* Ba2MgF6 (space group I4/mmm): DFT-PBEsol Voigt–Reuss–Hill shear modulus 34.15 GPa, isotropic Young's modulus in the Voigt–Reuss–Hill (VRH) scheme 87.18 GPa, elastic constant C11 131.2 GPa, elastic constant C12 33.29 GPa, elastic constant C13 44.37 GPa
* CaPb4Te4Se (space group I4/m): PET-OMat-S (machine-learned potential) Voigt–Reuss–Hill shear modulus 19.99 GPa, isotropic Young's modulus in the Voigt–Reuss–Hill (VRH) scheme 51.04 GPa, elastic constant C11 83.76 GPa, elastic constant C12 22.05 GPa, elastic constant C13 9.01 GPa, elastic constant C33 94.93 GPa
* Ti6Ga2C (space group Fm-3m): PET-OMat-S (machine-learned potential) Voigt–Reuss–Hill shear modulus 37.64 GPa, isotropic Young's modulus in the Voigt–Reuss–Hill (VRH) scheme 102.8 GPa, elastic constant C11 146.3 GPa, elastic constant C12 117.8 GPa, elastic constant C44 70.55 GPa, Hill-averaged Poisson ratio 0.365
* PtAg3 (space group I4/mmm): EAM (force field) Voigt–Reuss–Hill shear modulus 45.15 GPa, isotropic Young's modulus in the Voigt–Reuss–Hill (VRH) scheme 122.8 GPa, elastic constant C11 180.7 GPa, elastic constant C12 125.7 GPa, elastic constant C13 130.5 GPa, elastic constant C33 183.1 GPa
* Ba3La4O9 (space group R3): SevenNet-l3i5 (machine-learned potential) Voigt–Reuss–Hill shear modulus 31.85 GPa, isotropic Young's modulus in the Voigt–Reuss–Hill (VRH) scheme 85.00 GPa, elastic constant C11 141.8 GPa, elastic constant C12 73.24 GPa, elastic constant C13 48.86 GPa, elastic constant C33 145.2 GPa
* Mg2HgZnS4 (space group I-42m): PET-OMat-S (machine-learned potential) Voigt–Reuss–Hill shear modulus 21.34 GPa, isotropic Young's modulus in the Voigt–Reuss–Hill (VRH) scheme 56.88 GPa, elastic constant C11 74.97 GPa, elastic constant C12 49.15 GPa, elastic constant C13 47.79 GPa, elastic constant C33 70.98 GPa
* CaAu3Sn3 (space group P2_1/m): PET-MAD-S 1.6 (machine-learned potential) Voigt–Reuss–Hill shear modulus 6.95 GPa, isotropic Young's modulus in the Voigt–Reuss–Hill (VRH) scheme 19.92 GPa, Hill-averaged Poisson ratio 0.433, longitudinal sound speed in the polycrystalline material 2.442 km s⁻¹, S-wave velocity of the polycrystalline material 0.840 km s⁻¹, Debye temperature derived from elastic moduli 98.90 K
* WIr3Co2 (space group C2/m): SevenNet-l3i5 (machine-learned potential) Voigt–Reuss–Hill shear modulus 110.3 GPa, isotropic Young's modulus in the Voigt–Reuss–Hill (VRH) scheme 292.7 GPa, Hill-averaged Poisson ratio 0.327, longitudinal sound speed in the polycrystalline material 4.903 km s⁻¹, S-wave velocity of the polycrystalline material 2.488 km s⁻¹, Debye temperature derived from elastic moduli 347.5 K